Simulation summary

DFT (r2SCAN) predicts that substitutional Bi on the Se site (Bi_Se) in sphalerite zinc(II) selenide has a Bi–Zn nearest-neighbour bond length for charge +1 of 2.64 Å and a Bi displacement from the ideal lattice site, charge state +1 of 0.05 Å.